According to PBE0-D3(BJ)//ωB97X-D3(BJ), gaseous CuF(vtms) (name: fluoro(vinyltrimethylsilane)copper) (remark: not checked against measurements; the double hybrid and the other functionals disagree) has a VIE of 9.08 eV and an adiabatic IP (cation undergoes rearrangement) of 8.55 eV.
According to r2SCAN-D4//ωB97X-D3(BJ), gaseous tBuOH (name: tert-butanol) (remark: this method's mean absolute error is over its lab check's limit) has a VIE of 9.83 eV.
At the CCSD(T)//ωB97X-D3(BJ) level, gaseous ZrH2Cl (name: chlorodihydridozirconium) (remark: not checked against measurements; a structure keeps a stray imaginary mode) shows a VIE of 7.91 eV, an adiabatic ionization potential of 7.49 eV and a vertical EA of 0.84 eV.
At the r2SCAN-D4//ωB97X-D3(BJ) level, gaseous TaH3 (name: tantalum trihydride) (remark: not checked against measurements) shows a VIE of 8.02 eV, an adiabatic ionization potential of 7.82 eV, a vertical EA of 0.80 eV, an AEA of 0.97 eV and a VDE (anion) of 1.18 eV.
At the B2GP-PLYP-D3(BJ)//ωB97X-D3(BJ) level, gaseous HfF3 (name: hafnium trifluoride) (remark: not checked against measurements) shows a VIE of 8.38 eV, an adiabatic ionization potential of 8.05 eV, a vertical EA of 1.23 eV, an AEA of 1.23 eV and a VDE (anion) of 1.31 eV.
According to PBE0-D3(BJ)//ωB97X-D3(BJ), gaseous LuS (name: lutetium monosulfide) (remark: not checked against measurements) has a VIE of 6.97 eV, an adiabatic ionization potential of 6.95 eV, a vertical EA of 1.70 eV, an AEA of 1.77 eV and a VDE (anion) of 1.80 eV.
At the r2SCAN-D4//ωB97X-D3(BJ) level, gaseous CH (name: methylidyne) (remark: not checked against measurements) shows a VIE of 10.95 eV, a vertical EA of 1.51 eV and a VDE (anion) of 1.52 eV.
At the PBE0-D3(BJ)//ωB97X-D3(BJ) level, gaseous MnCl(CO)5 (name: pentacarbonylchloromanganese) (remark: not checked against measurements; the double hybrid and the other functionals disagree) shows a VIE of 8.77 eV and a vertical EA of 0.61 eV.
At the CCSD(T)//ωB97X-D3(BJ) level, gaseous (CH2SiH3)2 (name: 1,4-disilabutane) shows a VIE of 10.20 eV and an adiabatic ionization potential of 9.20 eV.
According to ωB97M-V//ωB97X-D3(BJ), gaseous HfCp2Cl (name: chlorobis(cyclopentadienyl)hafnium) (remark: not checked against measurements) has a VIE of 5.93 eV, an adiabatic ionization potential of 5.88 eV, a vertical EA of 0.18 eV, an AEA of 0.38 eV and a VDE (anion) of 0.50 eV.
At the CCSD(T)//ωB97X-D3(BJ) level, gaseous MoOBr (name: bromooxomolybdenum) (remark: not checked against measurements) shows a VIE of 8.35 eV, an adiabatic ionization potential of 8.23 eV and a vertical EA of 1.47 eV.
According to PBE0-D3(BJ)//ωB97X-D3(BJ), gaseous AlH3(SMe2) (name: (dimethyl sulfide)trihydridoaluminium) (remark: not checked against measurements) has a VIE of 9.67 eV, an adiabatic ionization potential of 8.63 eV, an adiabatic electron affinity EA_ad (anion fragments into a weakly bound complex) of 0.38 eV and a vertical detachment energy (VDE) of the anion as a loosely bound fragment complex of 3.67 eV.
At the r2SCAN-D4//ωB97X-D3(BJ) level, gaseous HfF4(PMe3) (name: tetrafluoro(trimethylphosphine)hafnium) (remark: not checked against measurements) shows a VIE of 9.50 eV and an adiabatic ionization potential of 8.23 eV.
At the ωB97M-V//ωB97X-D3(BJ) level, gaseous Ga(iPr)3 (name: triisopropylgallium) shows a VIE of 8.31 eV.
According to PBE0-D3(BJ)//ωB97X-D3(BJ), gaseous CH2FO (name: fluoromethoxy radical) (remark: not checked against measurements) has a VIE of 12.15 eV, an adiabatic IP (cation undergoes rearrangement) of 7.34 eV, a vertical EA of 1.97 eV and a VDE (anion) of 2.82 eV.
At the ωB97M-V//ωB97X-D3(BJ) level, gaseous c-C4H3F5 (name: 1,1,2,2,3-pentafluorocyclobutane) shows a VIE of 11.78 eV and an adiabatic ionization potential of 10.44 eV.
At the CCSD(T)//ωB97X-D3(BJ) level, gaseous Ni(CO)2 (name: dicarbonylnickel) (remark: not checked against measurements; a large triples correction) shows a VIE of 8.23 eV.
According to CCSD(T)//ωB97X-D3(BJ), gaseous ReO3(OMe) (name: methoxotrioxorhenium) (remark: not checked against measurements) has a VIE of 11.76 eV, an adiabatic ionization potential of 11.27 eV, a vertical EA of 0.57 eV, an AEA of 1.37 eV and a VDE (anion) of 1.92 eV.
At the B2GP-PLYP-D3(BJ)//ωB97X-D3(BJ) level, gaseous 2-C4F8 (name: (E)-octafluoro-2-butene) shows a VIE of 11.52 eV and an adiabatic ionization potential of 10.84 eV.
According to PBE0-D3(BJ)//ωB97X-D3(BJ), gaseous BF3(SMe2) (name: (dimethyl sulfide)trifluoroboron) (remark: not checked against measurements) has a VIE of 10.32 eV, an AIE (cation is a loosely bound fragment complex) of 8.76 eV, an adiabatic electron affinity EA_ad (anion fragments into a weakly bound complex) of 0.30 eV and a vertical detachment energy (VDE) of the anion as a loosely bound fragment complex of 3.90 eV.
At the B2GP-PLYP-D3(BJ)//ωB97X-D3(BJ) level, gaseous MnCp(OH) (name: (cyclopentadienyl)(hydroxo)manganese) (remark: not checked against measurements) shows a VIE of 8.17 eV.
At the PBE0-D3(BJ)//ωB97X-D3(BJ) level, gaseous NiH (name: nickel monohydride) (remark: not checked against measurements) shows a VIE of 8.49 eV, an adiabatic ionization potential of 8.49 eV and a vertical EA of 0.43 eV.
According to B2GP-PLYP-D3(BJ)//ωB97X-D3(BJ), gaseous Ca(O2CH) (name: (formato)calcium) (remark: not checked against measurements) has a VIE of 5.60 eV, an adiabatic ionization potential of 5.52 eV, a vertical EA of 0.70 eV, an AEA of 0.78 eV and a VDE (anion) of 0.81 eV.
At the B2GP-PLYP-D3(BJ)//ωB97X-D3(BJ) level, gaseous SF2Cl (name: chlorodifluorosulfur) (remark: not checked against measurements) shows a VIE of 10.28 eV, a vertical EA of 2.27 eV and a VDE (anion) of 3.97 eV.
At the r2SCAN-D4//ωB97X-D3(BJ) level, gaseous SeCl(NHMe) (name: chloro(methylamido)selenium) (remark: not checked against measurements) shows a VIE of 8.69 eV, an adiabatic ionization potential of 8.26 eV, an adiabatic electron affinity EA_ad (anion fragments into a weakly bound complex) of 1.90 eV and a vertical detachment energy (VDE) of the anion as a loosely bound fragment complex of 3.65 eV.
At the ωB97M-V//ωB97X-D3(BJ) level, gaseous RuO(OH) (name: hydroxooxoruthenium) (remark: not checked against measurements; a ground state's spin is unsure) shows a VIE of 8.50 eV, an adiabatic ionization potential of 8.38 eV, a vertical EA of 1.39 eV, an AEA of 1.55 eV and a VDE (anion) of 1.64 eV.
According to CCSD(T)//ωB97X-D3(BJ), gaseous TiF (name: titanium monofluoride) has a VIE of 6.96 eV.
According to CCSD(T)//ωB97X-D3(BJ), gaseous SMe (name: methanethiyl radical) (remark: not checked against measurements) has a VIE of 9.26 eV, a vertical EA of 1.76 eV and a VDE (anion) of 1.84 eV.
According to PBE0-D3(BJ)//ωB97X-D3(BJ), gaseous FeI (name: iron monoiodide) (remark: not checked against measurements; a ground state's spin is unsure) has a VIE of 7.69 eV, an adiabatic ionization potential of 7.61 eV and an AEA of 1.67 eV.
According to ωB97M-V//ωB97X-D3(BJ), gaseous SiCl4(NHMe2) (name: tetrachloro(dimethylamine)silicon) (remark: not checked against measurements) has a VIE of 10.31 eV, an AIE (cation is a loosely bound fragment complex) of 8.02 eV, an AEA of 0.74 eV and a VDE (anion) of 2.19 eV.
According to PBE0-D3(BJ)//ωB97X-D3(BJ), gaseous SnF3Cl (name: chlorotrifluorotin) (remark: not checked against measurements) has a VIE of 13.14 eV, an adiabatic ionization potential of 12.38 eV, a vertical EA of 1.46 eV, an AEA of 2.55 eV and a VDE (anion) of 3.92 eV.
According to ωB97M-V//ωB97X-D3(BJ), gaseous RuCpEt(CO) (name: carbonyl(cyclopentadienyl)(ethyl)ruthenium) (remark: not checked against measurements) has a VIE of 7.54 eV, an adiabatic ionization potential of 7.04 eV, an EA (adiabatic, to the rearranged anion) of 0.69 eV and an E(neutral) − E(anion) at the rearranged anion geometry of 1.71 eV.